DFT-PBEsol gives CrAu2O2 (P-3m1) (+0.5% biaxial strain in the (0001) plane) a spin polarisation in the vicinity of the Fermi level of 86.36 %, a highest spin moment of any atom of 2.291 μ_B, an E_strained − E_unstrained of 0.514 meV atom⁻¹ and a ⟨σ_∥⟩ (tension positive) of 1.411 GPa.